| compound | case | theory | remark | net Cu growth per cycle (100 °C) [atoms/nm²] | net Cu growth per cycle (200 °C) [atoms/nm²] | net Cu growth per cycle (300 °C) [atoms/nm²] |
|---|---|---|---|---|---|---|
| [Cu(iPr-amd)]2/O$_{2}$ thermal ALD of Cu on Cu(111) | doses: 10 Pa for 2 s then 100 Pa for 10 s, with 5 s purges, iPr-amd: N,N'-diisopropylacetamidinate | a mean-field microkinetic model on RPBE//rev-vdW-DF2 (worse than guessing on published processes) | this model missed its lab check; the growth of metal is probably false, as such processes give oxides; the precursor already loosens a ligand as it lands; the model has no sink for the precursor's carbon, so any that stays limits growth; saturation is unsure, as dense layers rebuild the surface; no growth of Cu, with solid Cu2O favoured; that may be false, as this functional puts deposition too far uphill | 0.00 | 0.00 | 0.00 |